Simulation summary

compound, symmetry, system, theory, remark, result
bixbyite indium sesquioxide, "Ia-3, cubic", "C incorporated on the O sublattice paired with Sn incorporated on the In sublattice (C_O–Sn_In), lowest-energy configuration for each charge state", r²SCAN, the pair may not be bound; the supercell may bias an open shell's anisotropy; not checked against measurements, "slope of the formation energy with tensile biaxial strain in the (001) plane (charge +2, Fermi level at the valence band top, minimum over orientations) -135 meV/%; slope of the formation energy with tensile biaxial strain in the (001) plane (charge +2, Fermi level at the valence band top, maximum over orientations) 54 meV/%; slope of the formation energy with tensile strain under uniaxial stress along [110] (charge +2, Fermi level at the valence band top, minimum over orientations) -91 meV/%; slope of the formation energy with tensile strain under uniaxial stress along [110] (charge +2, Fermi level at the valence band top, maximum over orientations) 68 meV/%"
amorphous indium gallium zinc oxide with an atomic ratio of In:Ga:Zn = 2:1:3, -, "Zn atom (bonded to 5 O; 3.37 Å from the defect) at an O vacancy holding one H (charge +1; as H on metal; the missing O was bonded to 1 In, 1 Ga and 2 Zn; nearest metals Zn at 1.8 Å, Zn at 1.9 Å, In at 2.2 Å, Ga at 2.3 Å and Zn at 3.4 Å)", HSE06 on r2SCAN geometries, such values missed their lab check; a learned potential made the glass, quadrupole coupling C_Q of ⁶⁷Zn -20.7 MHz
4H-silicon carbide, "P63mc, hexagonal", "B incorporated on the Si sublattice paired with S incorporated on the C sublattice (B_Si–S_C), 4H polytype, charge 0, C3v symmetry, atom: the defect's B, with 3 C and 1 S as neighbours", r²SCAN, -, "on-site force constant (stiffest axis, with all other atoms held) 18.8 eV/Å²; on-site force constant (middle axis, with all other atoms held) 18.5 eV/Å²; on-site force constant (softest axis, with all other atoms held) 12.3 eV/Å²"
zinc-blende indium(III) phosphide, "F-43m, cubic", "P self-interstitial (P_i), total magnetic moment 0 μB for q = +1 and 1 μB for q = 0", r²SCAN, a lower electronic state was found; one vibration describes it poorly; such values missed their lab check, "Huang Rhys factor (charge +1, from the geometry of charge 0) 53; effective phonon energy (charge +1, along the +1/0 configuration coordinate) 14 meV; effective phonon energy (charge 0, along the +1/0 configuration coordinate) 12 meV"
pristine (10-10)-oriented slab of wurtzite-phase ZnO, -, "surface Zn atom (bonded to 3 O, and to N of the adsorbate; 0.1 Å below the adsorbate-free surface's top heavy atom) beside the adsorbed product of the step SiH(NMe2)3 → SiH(NMe2)2* + NMe2*, adsorbate coverage of 0.75 per nm²", PBEsol ΔSCF on r2SCAN+rVV10 geometries, "its lab check passed, but had no case like this; its calibration, in a metal, may not carry over; the product may have lower forms", "core-level Zn 2p3/2 binding energy (from the vacuum level of the adsorbate-free surface, calibrated to one measured line) 1027.05 eV"
amorphous Ga-Zn oxide (Ga:Zn = 1:5), -, "Zn atom (bonded to 4 O and 1 H; to 5 O without the defect; 2.09 Å from the defect) at an O vacancy holding one H (charge +1; as H on metal; the missing O was bonded to 1 Ga and 3 Zn; nearest metals Zn at 1.7 Å, Zn at 2.1 Å, Zn at 2.2 Å, Ga at 3.0 Å and Zn at 3.4 Å)", LAK on r2SCAN geometries, such values missed their lab check; a learned potential made the glass, quadrupole coupling C_Q of ⁶⁷Zn 17.6 MHz
gas-phase formation of SnH4 and AlH2Cl from SnH3Cl and AlH3 via ligand exchange, -, -, transition-state theory with Eckart tunneling on ωB97M-V//ωB97X-D3(BJ), "not checked against measurements; overstated, as the saddle lies below the reactants", "log10 of the reaction probability per collision (100 °C, high-pressure limit) 0.0; log10 of the reaction probability per collision (200 °C, high-pressure limit) -0.2; log10 of the reaction probability per collision (300 °C, high-pressure limit) -0.5; log10 of the reaction probability per collision (400 °C, high-pressure limit) -0.9"
amorphous HfO2 film on amorphous InGaZn4O7, -, "Hf on Zn's site with added H (charge +3; 3.5 Å into the amorphous InGaZn4O7 from the interface; nearest its centre are H at 1.5 Å, Hf at 1.5 Å and O at 1.9 Å) in a stack", PBEsol on HSE06 geometries, atoms' shifts narrowly missed their lab check; one small model of the interface; includes a wider rearrangement of the stack, "initial-state O 1s binding-energy shift caused by the defect (one atom 1.9 Å from the defect's centre) 0.40 eV; initial-state O 1s binding-energy shift caused by the defect (one atom 2.0 Å from the defect's centre) 0.60 eV; initial-state O 1s binding-energy shift caused by the defect (one atom 2.2 Å from the defect's centre) 0.17 eV; initial-state O 1s binding-energy shift caused by the defect (one atom 2.3 Å from the defect's centre) 0.44 eV; initial-state O 1s binding-energy shift caused by the defect (one atom 2.4 Å from the defect's centre, the lower in value of 2 sorts there) -0.04 eV; initial-state O 1s binding-energy shift caused by the defect (one atom 2.4 Å from the defect's centre, the higher in value of 2 sorts there) 0.03 eV"
"Si(100)-(2×1), with one OH and one H on each dimer, and every OH on the same side of the row", -, "surface O atom (bonded to H and Si, and to In of the adsorbate; donating an H bond to O; 0.1 Å below the adsorbate-free surface's top heavy atom) beside intact adsorbed InCl3, coverage 0.85 per nm²", r2SCAN on r2SCAN+rVV10 geometries, "the surface is metastable, as it has a lower form", "Bader charge of O (ground state) -1.47 e; Bader charge of O (with the core hole, counting its charge) -0.92 e"
normal Si–Si bond carrying 2 additional F atoms close to the interface of Si4O5N2 on Si(001), -, "within non-crystalline Si4O5N2, 0.1 Å from interface no. 2", r²SCAN, one site in one model; shallow levels aren't counted, stable charge across the gap of Si 0.00 e
Hf(NH)I4(ads) → HfI4(ads) + NH(ads) on mixed-terminated (Hf/N) HfN(100), -, -, r2SCAN+rVV10//rev-vdW-DF2, this method puts whole depositions too far uphill, reaction energy (each species adsorbed separately) 0.78 eV
the reaction Rh(MeCp)(chd)(g) + 12 H2O(g) → Rh(s) + C6H6(g) + 6 CO2(g) + 33/2 H2(g), -, "chd: 1,3-cyclohexadiene", optB88-vdW//rev-vdW-DF2, "this method missed its lab check, putting depositions too far uphill", electronic reaction energy 4.41 eV; reaction free energy with each gas at 1 bar (200 °C) -3.99 eV; reaction free energy with each gas at 1 bar (300 °C) -5.13 eV; reaction free energy with each gas at 1 bar (400 °C) -6.32 eV